DFT results

formula, space group, case, functional, electron effective mass [m₀]
hexagonal WMoTe₄, P-6m2, +1.5% (0001) biaxial strain, optB88-vdW, 0.81
tetragonal Na₂La₂Si₃O₁₀, I4/mmm, -0.8% (001) biaxial strain, PBEsol, 0.66